Simulation summary

| crystal | symmetry | case | functional | remark | result |
|---|---|---|---|---|---|
| V2MnBr6 | C2/m | - | rVV10 | not the ground state; doubtful | reciprocal of the direction-averaged inverse hole effective mass 5.869 m0 |
| In2Ga5P6As | P1 | Sn on the In site (Sn_{In}) (next to 2 As and 2 P), 1 in 4 | HSE06 | doubtful | substitution energy E_sub 1.66 eV |
| TiRh5 | Cmmm | - | r2SCAN | - | mean density of states in a window of roughly ±0.4 eV centred on EF 0.980 states/eV per atom |
| CdZn7Te8 | Cm | Cu on the Zn site (Cu_{Zn}) (site 6 of 7), 1 in 21 | HSE06 | doubtful: it includes the strain energy of another functional's geometry | substitution energy E_sub 1.50 eV |
| SrCaCuGe2Si | Fmmm | Ti substituting for Ca, 1 in 4 | PBEsol | doubtful: two programs disagree under PBEsol | net magnetic moment of the simulation cell (spin only) 0.883 μB; maximum local spin moment 0.710 μB |
| Y4CTe2 | C2/m | (001) surface, 7.3 Å film | HSE06 | doubtful: the average over energy may be far from the value at the Fermi level itself, and can even change the other way | mean density of states in a window of roughly ±0.2 eV centred on EF 0.478 states/eV per atom |
| CuClI | P-1 | (100) surface, 16.2 Å film | LDA | - | mean density of states in a window of roughly ±0.2 eV centred on EF 0.951 states/eV per atom |
| Ba2FeNbO6 | P4/mmm | neutral Fe vacancy defect (Vac_{Fe}), 40-atom cell, from the pure elements | r2SCAN | not the ground state; doubtful | E_f 3.42 eV |
| Zr4CN3 | P4/mmm | (110) surface, 11.5 Å film | PBEsol | - | surface energy per unit area 1.67 J m-2 |
| Ca2Cu3ZnGe4 | P-4m2 | neutral Cu-on-Ge antisite (site 2 of 3), 30-atom cell, from the pure elements | HSE06 | doubtful: it includes the strain energy of another functional's geometry | E_f 0.21 eV |
| Ba2Si | Pnma | (010) surface, 10.5 Å film | SevenNet-0+D3(BJ) (machine-learned potential) | - | surface energy per unit area 0.42 J m-2 |
| Zr3Ti3CoSeS | P-6 | - | HSE06 | - | enthalpy of formation -0.81 eV per atom |